## orthorhombic Zr3GeB [Cmcm]
DFT (r2SCAN) results
elastic constant C44: 87.3 GPa
elastic constant C55: 99.7 GPa
elastic constant C66: 104 GPa

## tetragonal intermetallic BaIrPdIn2 [P4/nmm]
DFT (r2SCAN) results
DOS(EF): 0.57 per eV per atom